Calculated properties

r²SCAN run on Au3 Bi1 Sr4 [No. 139], Ag replacing Au (site 1 of 2), sublattice concentration 1/15 finished: density of states within about 0.4 eV of the Fermi level = 0.464 states/eV per atom
GGA-PBEsol run on Cu2InO4 [I41/a], neutral In vacancy, 28-atom cell finished: density of states within about 0.4 eV of the Fermi level = 0.272 states/eV per atom, net spin moment of the cell = 0.000 μB, largest spin moment on one atom = 0.000 μB
N12 run on Ga1 Mg1 Pt5 [No. 123], neutral interstitial B atom, supercell of 28 atoms finished: density of states within about 0.4 eV of the Fermi level = 0.650 states/eV per atom
HSE03 run on Nb1 Ti1 [No. 139], neutral Ti-on-Nb antisite defect (site 2 of 2), supercell of 32 atoms finished: density of states within about 0.4 eV of the Fermi level = 1.317 states/eV per atom
r²SCAN run on C1 N3 Nb2 Ti2 [No. 99], neutral Nb vacancy (next to 4 C and 2 N), supercell of 32 atoms finished: density of states within about 0.4 eV of the Fermi level = 0.413 states/eV per atom
v2-sregTM run on Zr2NbPt9 [P4/mmm], neutral C interstitial, 24-atom cell (remark: doubtful: the average over energy may be far from the value at the Fermi level itself, and can even change the other way) finished: density of states within about 0.4 eV of the Fermi level = 0.453 states/eV per atom
HSE run on Ag1 Cu4 F8 [No. 12], neutral Ag-on-Cu antisite defect (site 1 of 2), supercell of 26 atoms (remark: doubtful: the average over energy may be far from the value at the Fermi level itself, and can even change the other way) finished: density of states within about 0.4 eV of the Fermi level = 0.200 states/eV per atom, spin polarisation near the Fermi level = -100 %
r²SCAN run on Al9 Co2 Sr1 [No. 191], Zn replacing Co, sublattice concentration 1/4 finished: density of states within about 0.4 eV of the Fermi level = 0.275 states/eV per atom
r2SCAN+SOC run on Sn1 Te8 Ti1 Zr2 [No. 10] finished: density of states within about 0.4 eV of the Fermi level = 0.361 states/eV per atom
HSE run on MgScMoO4 [Imma], Ta substituting for Mo, 12.5% Ta (remark: doubtful: the cells may differ in a second way, such as a distortion that only some of them made, so their differences needn't come from the stated change) finished: density of states within about 0.4 eV of the Fermi level = 0.111 states/eV per atom
r²SCAN run on Cu5 La1 [No. 216] finished: density of states within about 0.4 eV of the Fermi level = 0.455 states/eV per atom
SCAN run on C3 Ge2 Si4 Sn1 [No. 156], neutral Si-on-Ge antisite defect (site 2 of 2), supercell of 30 atoms finished: density of states within about 0.4 eV of the Fermi level = 0.135 states/eV per atom
HISS run on Fe5 Ni1 Pt2 [No. 55] finished: density of states within about 0.4 eV of the Fermi level = 0.264 states/eV per atom, spin polarisation near the Fermi level = -40.02 %, largest spin moment on one atom = 3.343 μB
GGA-PBEsol run on Cu3Au-type TiPt₃, Hf replacing Pt, sublattice concentration 1/24 (remark: doubtful) finished: density of states within about 0.4 eV of the Fermi level = 0.658 states/eV per atom
HSE run on L12 AuCu3 [Pm-3m], Sb substituting for Cu, 1 in 24 finished: density of states within about 0.4 eV of the Fermi level = 0.225 states/eV per atom
r2SCAN+D3(BJ)-ATM run on In3N2As [P3m1], P substituting for N (site 1 of 2), 1 in 8 finished: density of states within about 0.4 eV of the Fermi level = 0.121 states/eV per atom